First-principles data

## Au [Fm-3m], free-standing 0.57 nm diameter [100] nanowire, 6 atoms per repeat
r2SCAN results
remark: not checked against measurements; partly reconstructed from the ideal cut
E − E_bulk per atom at 0 K: 0.911 eV/atom
excess energy per unit nominal surface area at 0 K: 1.18 J/m^2

## Ta [No. 229], unsupported Ø 0.57 nm nanowire with [111] axial orientation, made, 4-atom repeat unit
PBEsol on rescaled r2SCAN geometries results
remark: not checked against measurements; partly reconstructed from the ideal cut
E − E_bulk per atom at 0 K: 2.392 eV/atom
excess energy per unit nominal surface area at 0 K: 3.05 J/m^2

## TiN [No. 225], self-supporting film (orientation (110), thickness 1.2 nm), 8-atomic-layer-thick film
PBEsol on rescaled r2SCAN geometries results
remark: not checked against measurements
E − E_bulk per atom at 0 K: 0.294 eV/atom
excess energy per unit nominal surface area at 0 K: 3.01 J/m^2

## NbAs [No. 109], self-supporting film (orientation (112), thickness 0.45 nm), asymmetric slab of 4 atomic layers, Nb-terminated top surface
RPBE on rescaled r2SCAN geometries results
remark: not checked against measurements
E − E_bulk per atom at 0 K: 0.591 eV/atom
excess energy per unit nominal surface area at 0 K: 1.19 J/m^2

## Pt [Fm-3m], free-standing 0.74 nm diameter [110] nanowire, 8 atoms per repeat
RPBE on rescaled PBEsol geometries results
remark: not checked against measurements
E − E_bulk per atom at 0 K: 0.847 eV/atom
excess energy per unit nominal surface area at 0 K: 1.62 J/m^2

## NiAl [No. 221], unsupported Ø 1.46 nm nanowire with [110] axial orientation, made, 58 atoms/cell, cell formula Al₂₉Ni₂₉
PBEsol on rescaled r2SCAN geometries results
remark: not checked against measurements
E − E_bulk per atom at 0 K: 0.469 eV/atom
excess energy per unit nominal surface area at 0 K: 2.34 J/m^2

## IrAl [No. 221], unsupported Ø 0.81 nm nanowire with [111] axial orientation, made, 20 atoms/cell, cell formula Al₁₀Ir₁₀
r2SCAN results
remark: not checked against measurements
E − E_bulk per atom at 0 K: 1.101 eV/atom
excess energy per unit nominal surface area at 0 K: 2.67 J/m^2

## Rh [No. 225], self-supporting film (orientation (111), thickness 0.22 nm), 1 ML thick
PBEsol on rescaled r2SCAN geometries results
remark: not checked against measurements
E − E_bulk per atom at 0 K: 2.075 eV/atom
excess energy per unit nominal surface area at 0 K: 2.69 J/m^2